According to HSE06 hybrid DFT, stannite-type Cu2CoSiS4 has a calculated energy gap of 2.0 eV.

According to r2SCAN meta-GGA, Ge2 Ru1 (C2/m) has a calculated energy gap of 0.2 eV.